Calculated properties

monoclinic Li4Mn3Sn5O16 in #8 was studied in r2SCAN+U, where its calculated energy band gap equals 0.38 eV. Within r2SCAN+rVV10, rhombohedral GaSn2Bi in #160 is found to have an imaginary part of the interband dielectric function at 0.5 eV of 170, an imaginary part of the interband dielectric function at 0.75 eV of 100, an imaginary part of the interband dielectric function at 1 eV of 54, an imaginary part of the interband dielectric function at 1.25 eV of 37, an imaginary part of the interband dielectric function at 1.5 eV of 30 and an imaginary part of the interband dielectric function at 2 eV of 21. orthorhombic LaPt2Ga5 in #71 was studied in r²SCAN, where its CIE L* equals 80, its a* equals 0.00, its CIE 1976 b* coordinate equals -1 and its CIELAB chroma C* equals 1. hexagonal SrAlGe in #194 was studied in r²SCAN, where its bulk modulus B equals 50 GPa. Within r2SCAN+rVV10, orthorhombic Y3AgS in #62 is found to have a ⟨V_Bader⟩(Y) of 20.0 Å³, a ⟨V_Bader⟩(Ag) of 39.4 Å³ and a ⟨V_Bader⟩(S) of 26.9 Å³. Within r²SCAN, orthorhombic SrNp(PO4)2 in #64 is found to have a modulus of the Np atomic spin moment with SO coupling of 2.47 Bohr magnetons. Within r2SCAN+U, monoclinic BaMo2O3(PO4)(P2O7) in #9 is found to have a VBM offset between the two spin channels of 1.27 eV and an E_CBM(opposite spin) − E_CBM of 0.10 eV. tetragonal Tl2HgSiTe4 in #121 was studied in r2SCAN+rVV10, where its ΔE(VB1–VB2) equals 0.34 eV. tetragonal Pd7GeSb2 in #139 was studied in r²SCAN, where its CIE L* equals 83, its a* equals -1, its CIE 1976 b* coordinate equals 6 and its CIELAB chroma C* equals 6. Within r²SCAN, monoclinic Sc5SbSe5 in #12 is found to have an average Bader charge of Sc of 1.68 e, an average Bader charge of Sb of -1.64 e and an average Bader charge of Se of -1.35 e. NbVZn4 in F-43m was studied in r²SCAN, where its average Bader charge of Nb equals 0.68 e, its average Bader charge of V equals 0.75 e and its average Bader charge of Zn equals -0.36 e. CaAg2Ga5 in Immm was studied in r²SCAN, where its ⟨V_Bader⟩(Ca) equals 15.0 Å³, its ⟨V_Bader⟩(Ag) equals 22.4 Å³ and its ⟨V_Bader⟩(Ga) equals 19.0 Å³. Within r²SCAN, orthorhombic rubidium metaarsenite in #57 is found to have a ⟨V_Bader⟩(Rb) of 25.1 Å³, a ⟨V_Bader⟩(As) of 21.0 Å³ and a ⟨V_Bader⟩(O) of 16.8 Å³. Within r²SCAN, orthorhombic Sr2CaSn5 in #63 is found to have an elastic stiffness C44 of 15.5 GPa, an elastic stiffness C55 of 22.1 GPa and an elastic stiffness C66 of 21.8 GPa. C12H12CuN2O8 in P-1 was studied in r2SCAN+rVV10, where its ⟨V_Bader⟩(N) equals 12.4 Å³, its ⟨V_Bader⟩(H) equals 4.0 Å³, its ⟨V_Bader⟩(Cu) equals 9.5 Å³, its ⟨V_Bader⟩(C) equals 8.7 Å³ and its ⟨V_Bader⟩(O) equals 16.4 Å³. Within r²SCAN, orthorhombic BaIrAl2 in #63 is found to have a volume per atom of 24.0 Å³/atom.